Q: What does B3LYP-D4/C-PCM give for the aqueous cleavage of the Ge-Ge bond of GeH2-Ge on an edge of a ten-atom cage cut from germanium and capped with H, as on a (100) face (a cluster model of germanium) by HF (3 further explicit waters, etchant at 1 mol/L, direct path with no adduct) (remark: this method missed its lab check; ωB97M-V's barriers for Ge and SiGe are far above those from measured etch rates)?
A: The ΔG at 25 °C from the lower to the upper of the two points defining the ωB97M-V barrier is 173.1 kJ/mol.

Task: estimate the optB86b-vdW on r2SCAN geometries result for Ca on Sc's site in ScAl (Pm-3m) (remark: not checked against measurements).
Answer: heat of solution of calcium (references: bulk Ca and bulk Sc) 0.73 eV